| compound | symmetry | functional | volume [Å³ per atom] |
|---|---|---|---|
| tetragonal barium iridium germanide BaIr2Ge2 | I4/mmm | r2SCAN | 21.4 |